DFT results

[r2SCAN+rVV10] adsorbate-free α-quartz SiO2(0001) slab capped by siloxane linkages, reaction ZrCl4 → ZrCl3* + Cl* (dissociative adsorption), cell area 1.44 nm²: zero-point correction to the activation barrier (from the adsorbed state) = -0.03 eV, zero-point correction to the transition-state energy (relative to the separated reactants) = -0.02 eV, zero-point correction to the adsorption energy before reaction = 0.01 eV
[r2SCAN+rVV10] (0001) face of β-Si3N4 bearing 6.0 NH2 and 6.0 NH per 100 Å², reaction N-H* + Al2Me6 → N-Al2Me5* + CH4 (first ligand exchange), cell area 1.50 nm²: zero-point correction to the activation barrier (from the adsorbed state) = -0.13 eV, zero-point correction to the transition-state energy (relative to the separated reactants) = -0.13 eV, zero-point correction to the reaction energy (from the separated reactants to the separated products) = -0.07 eV
[r2SCAN+rVV10] otherwise uncovered germanium (001) surface with 2×1 periodicity, reaction Si2H5* → SiH(SiH3)* + H* (decomposition of an adsorbed fragment; the group's H moves to a surface Ge atom that is bonded to its site, and its Si atom bonds to a surface Ge atom that is bonded to its site) at neighbouring atoms of two dimers in one row (Ge-Si2H5 and Ge-H), 2.56 nm² supercell: zero-point correction to the activation barrier (from the start of the path) = -0.04 eV
[r2SCAN+rVV10] Si(110) with a single hydrogen atom chemisorbed on each first-layer silicon atom, etch step (*Si)(*SiH)2Si• + FNO(g) → (*Si)(*SiH)2SiF + NO(g) (the dangling bond taking F from FNO), cell area 1.25 nm² (remark: other bonds change too): zero-point correction to the activation barrier (from the adsorbed state) = -0.02 eV, zero-point correction to the transition-state energy (relative to the separated reactants) = 0.02 eV